DFT results

rev-vdW-DF2//r2SCAN+rVV10 gives the reaction F(g) → F(surface) on Mo(110) surface carrying 4.8 adsorbed fluorine atoms per nm², with no termination before adsorption (0.84 nm^2 surface supercell) (remark: r2SCAN+rVV10 missed its lab check) a cumulative average reaction energy up to this coverage, starting from zero of -5.25 eV. r2SCAN+rVV10 gives the reaction O(surface) + 1/2 S2(g) → S(surface) + 1/2 O2(g) on initially bare anatase TiO2(101), after replacing 7.8 O per nm² by S (1.16 nm^2 surface supercell) (remark: not checked against measurements) a cumulative average reaction energy up to this coverage, starting from zero of 2.20 eV. r2SCAN+rVV10 gives the reaction S(surface) + 1/2 F2(g) → F(surface) + 1/2 S2(g) on monolayer MoS2 with 11.5 × 10¹⁴ cm⁻² of its sulfur atoms replaced by fluorine (1.40 nm^2 surface supercell) (remark: not checked against measurements) a cumulative average reaction energy up to this coverage, starting from zero of -0.59 eV. RPBE//r2SCAN+rVV10 gives the reaction N(surface) + 3 HF(g) → 3 F(surface) + NH3(g) on rearranged form of amorphous Si3N4 with F and NH, after replacing 0.9 N per nm² by 3 F each (1.16 nm^2 surface supercell) (remark: not checked against measurements; its edge-sharing tetrahedra may be unusually reactive; one patch of a glass that a learned potential made) a cumulative average reaction energy up to this coverage, starting from zero of -3.89 eV. RPA@PBEsol//r2SCAN+rVV10 gives the reaction NH2(surface) + HBr(g) → Br(surface) + NH3(g) on AlN(0001) with every outermost Al singly capped (NH2:NH3 = 3:1), following NH2 → Br ligand exchange at 3.0 nm⁻² (1.00 nm^2 surface supercell) (remark: not checked against measurements; a rebuilt layer, which a real surface needn't reach; the polar slab has an unscreened field) a cumulative average reaction energy up to this coverage, starting from zero of -0.91 eV. RPBE//r2SCAN+rVV10 predicts that the reaction O(surface) + F2(g) → 2 F(surface) + 1/2 O2(g) on initially bare α-Al2O3(0001), after replacing 7.3 O per nm² by 2 F each (1.37 nm² cell) (remark: not checked against measurements; a rebuilt layer, which a real surface needn't reach) has a cumulative average reaction energy up to this coverage, starting from zero of -5.02 eV. rev-vdW-DF2//r2SCAN+rVV10 gives the reaction HF(g) → F(surface) + 1/2 H2(g) on originally adsorbate-free Si(100) with buckled dimer rows in p(2×2) order, with 5.1 F nm⁻² added by adsorption (1.18 nm^2 surface supercell) (remark: r2SCAN+rVV10 missed its lab check on metals) a cumulative average reaction energy up to this coverage, starting from zero of -1.88 eV. rev-vdW-DF2//r2SCAN+rVV10 gives the reaction HBr(g) → Br(surface) + 1/2 H2(g) on initially bare Al(111), after adsorbing 1.2 Br per nm² (0.83 nm² cell) (remark: r2SCAN+rVV10 missed its lab check) a cumulative average reaction energy up to this coverage, starting from zero of -1.36 eV. RPBE//r2SCAN+rVV10 predicts that the reaction HF(g) → F(surface) + 1/2 H2(g) on initially bare W(110), after adsorbing 7.1 F per nm² (0.85 nm² cell) (remark: r2SCAN+rVV10 missed its lab check) has a cumulative average reaction energy up to this coverage, starting from zero of -0.85 eV. RPBE//r2SCAN+rVV10 gives the reaction O(g) → O(surface) on Pt(111) surface carrying 30.0 adsorbed oxygen atoms per nm², with no termination before adsorption (0.80 nm^2 surface supercell) (remark: r2SCAN+rVV10 missed its lab check; a rebuilt layer, which a real surface needn't reach; r2SCAN+rVV10's magnetism here may be an artefact) a cumulative average reaction energy up to this coverage, starting from zero of -3.37 eV. r2SCAN+rVV10 gives the reaction O(surface) + Br2(g) → 2 Br(surface) + 1/2 O2(g) on Br-substituted β-Ga2O3(010) (rearranged, initially clean, 0.7 O replaced per nm², 2 Br per replaced O) (1.37 nm^2 surface supercell) (remark: not checked against measurements; a rebuilt layer, which a real surface needn't reach) a cumulative average reaction energy up to this coverage, starting from zero of -1.94 eV. r2SCAN+rVV10 predicts that the reaction HF(g) → F(surface) + 1/2 H2(g) on initially bare Ru(0001), after adsorbing 23.8 F per nm² (0.76 nm² cell) (remark: this method missed its lab check; a rebuilt layer, which a real surface needn't reach) has a cumulative average reaction energy up to this coverage, starting from zero of 0.09 eV. RPBE//r2SCAN+rVV10 gives the reaction HF(g) → F(surface) + 1/2 H2(g) on initially clean TiN(100) after adsorption of 5.6 F atoms per nm² (0.71 nm^2 surface supercell) (remark: not checked against measurements) a cumulative average reaction energy up to this coverage, starting from zero of -1.31 eV. HSE06//r2SCAN+rVV10 gives the reaction OH(surface) + 1/2 F2(g) → F(surface) + 1/2 O2(g) + 1/2 H2(g) on rearranged configuration of the OH-covered amorphous InGaZnO4 surface after exchange of 0.9 OH groups per nm² for F (1.16 nm^2 surface supercell) (remark: not checked against measurements; one patch of a glass that a learned potential made) a cumulative average reaction energy up to this coverage, starting from zero of -0.73 eV. r2SCAN+rVV10 predicts that the reaction 1/2 S2(g) → S(surface) on initially bare Ni(111), after adsorbing 9.6 S per nm² (0.62 nm² cell) (remark: this method missed its lab check; a rebuilt layer, which a real surface needn't reach; its electronic state is in doubt) has a cumulative average reaction energy up to this coverage, starting from zero of -2.29 eV and a ΔEr averaged over the coverage interval starting at 6.4 nm⁻² and ending at this coverage of -1.33 eV. r2SCAN+rVV10 predicts that the reaction Cl(g) → Cl(surface) on initially clean NiAl(110) after adsorption of 17.3 Cl atoms per nm² (0.92 nm^2 surface supercell) (remark: this method missed its lab check; a rebuilt layer, which a real surface needn't reach) has a cumulative average reaction energy up to this coverage, starting from zero of -3.30 eV.